## InBi (No. 10), P2/m atomic arrangement with 50% mixed pairs
SCAN results
density of states within about 0.4 eV of the Fermi level: 0.450 states/eV per atom

## Mg3IrO6 (No. 148), (0001) biaxial strain, ε∥ = +2%, ε⊥ = 0
GGA-PBEsol results
density of states within about 0.4 eV of the Fermi level: 0.630 states/eV per atom
energy relative to the unstrained cell: 8.171 meV/atom
mean in-plane stress, positive in tension: 6.191 GPa